Computed values

| formula | space group | system | theory | refractive index n at 589 nm with electron-hole interaction | experiment |
|---|---|---|---|---|---|
| Ruddlesden-Popper Ba2ZrO4 | I4/mmm | +1.5% shear strain between [001] and [100] | HSE06+BSE | 2.167 | - |
| kyanite (Al2SiO5) | P-1 | +3% uniaxial strain along [010], other dimensions held | G0W0+BSE | 1.699 | unstrained Al2SiO5 (kyanite, P-1): refractive index 1.72 (natural mineral) |
| BaSr2O3 | C2/m | - | HSE06+BSE | 1.986 | - |
| gahnite (zinc aluminate) | - | +3% shear deformation between [001] and [110] | G0W0+BSE | 1.782 | unstrained ZnAl2O4 (gahnite, Fd-3m): refractive index 1.8 (at 589 nm) |
| zinc aluminum tin oxide (ZnAl2SnO6) | R3, no. 146 | ordered, space group R3, 23% unlike pairs | HSE06+BSE | 1.916 | - |
| Na3BrI2 | Cm, no. 8 | Imm2-type ordering | HSE06+BSE | 1.877 | - |
| SrZnGe2O6 | R-3, no. 148 | - | HSE06+BSE | 1.871 | - |
| SiGe5N8 | Pm, no. 6 | +5.4% shear deformation between [001] and [010] | G0W0+BSE | 2.125 | - |
| lanthanum orthoantimonate | I41/a, no. 88 | - | HSE06+BSE | 2.087 | - |
| strontium zirconate | Cmcm, no. 63 | under 5 GPa | HSE06+BSE | 2.165 | - |
| beryllium carbide (Be2C3) | Pnnm, no. 58 | - | HSE06+BSE | 2.861 | - |
| Al2PAs | R3m, no. 160 | under biaxial strain of -2.4% in the (10-10) plane | G0W0+BSE | 3.158 | - |
| Ba2BiTaO6 | R-3 | +1.2% shear strain between [1-100] and [0001] | HSE06+BSE | 2.454 | - |
| carbon | C2/m, no. 12 | uniaxially strained by -1% along [100] | HSE06+BSE | 2.450 | unstrained C (4-coordinated C): refractive index 2.42 (at 589 nm) |
| hafnium oxide | P42/nmc, no. 137 | uniaxially strained by +1.6% along [110] | HSE06+BSE | 2.299 | unstrained HfO2 (phase not stated): refractive index 2.08 (at 480 nm) |
| wolframite-type GaTaO4 | P2/c | -1% biaxial strain in the (010) plane | HSE06+BSE | 2.256 | - |
| sodium lithium calcium bromide (NaLiCa2Br6) | R3, no. 146 | - | HSE06+BSE | 1.930 | - |
| Ga2BN3 | Imm2 | - | G0W0+BSE | 2.386 | - |
| ScAgS2 | P3m1 | - | HSE06+BSE | 3.080 | - |
| BeZn3Se4 | P-43m | -3% uniaxial strain along [001] | HSE06+BSE | 2.839 | - |
| Pb3Sb2O8 | C2/m | - | HSE06+BSE | 2.592 | - |
| Ge2N2O | Cmc21, no. 36 | +1.12% shear deformation between [100] and [010] | HSE06+BSE | 2.085 | Ge2N2O (phase not stated): refractive index 1.8 (film, GeO2 layer nitrided by long ammonia anneal) |
| Ga2Si2O7 | C2/m, no. 12 | uniaxially strained by -1.2% along [001] | HSE06+BSE | 1.859 | - |
| sodium calcium bromide (Na2CaBr4) | I4/mmm, no. 139 | - | G0W0+BSE | 1.747 | - |
| scandium indium aluminum nitride (ScInAl2N4) | P4/mmm, no. 123 | - | HSE06+BSE | 2.710 | - |
| barium lead indium oxide (BaPbIn4O8) | Pm, no. 6 | - | HSE06+BSE | 2.253 | - |
| coesite (silica) | C2/c, no. 15 | under biaxial strain of -0.8% in the (010) plane | G0W0+BSE | 1.603 | unstrained SiO2 (coesite, C2/c): refractive index 1.59 (at 589 nm, mean index) |
| alpha-silver gallium oxide | - | +1.6% [0001] uniaxial strain, lateral dimensions fixed | HSE06+BSE | 2.535 | - |
| Ca3In3Si2TaO14 | P321, no. 150 | - | HSE06+BSE | 1.942 | - |
| magnesium orthostannate | Cmc21, no. 36 | - | HSE06+BSE | 1.966 | - |
| Ruddlesden-Popper strontium orthostannate | I4/mmm, no. 139 | uniaxially strained by -2% along [110] | HSE06+BSE | 2.020 | - |
| cubic zirconia | - | - | HSE06+BSE | 2.365 | refractive index 2.15 (cubic, single crystal, at 589 nm) |